Computed values

At the RPBE ΔSCF on r²SCAN+rVV10 geometries level, an O atom (bonded to C and Ti, and to Si of the surface; one of 2 alike) of intact adsorbed Ti(OiPr)4 on bare (010) surface of NiSi (space group Pnma, b < a and b < c) (coverage 0.44 per nm²) (remark: its lab check passed, but had no case like this; the thin slab distorts; the surface is metastable, as it has a lower form; partly dissociated, with a bond stretched by over 18%) shows a core-level O 1s binding energy (from the Fermi level, calibrated to one measured line) of 532.17 eV.